First-principles data

Calculations on Al4PAs2Sb [Cm] (on the lattice of Ga4PAs2Sb) with GGA-PBE yield a nearest-neighbor distance averaged over all atoms of 2.462 Å and an average distance from the Al site to its 4 nearest neighbors of 2.517 Å.
Calculations on CoNi2Si6 [Cmcm] with revPBE (remark: doubtful) yield a density of states within about 0.4 eV of the Fermi energy of 0.146 states/eV per atom.
With GGA-PBE, we obtain for CdIn2Se2Te2 [C2] (+1.5% uniaxial strain parallel to [100]) a harmonic mean of the directional hole effective masses of 0.209 m_0, an E_strained − E_unstrained of 0.850 meV atom⁻¹ and a uniaxial tensile stress (negative in compression) of 0.616 GPa.
Calculations on chalcopyrite CuInSe2 (pressurized to 0.5 GPa) with HSE yield a calculated lowest direct band-gap energy E_dir of 0.639 eV. In experiments on CuInSe2 (I-42d) at ambient pressure, the band gap is 1.04 eV (298 K).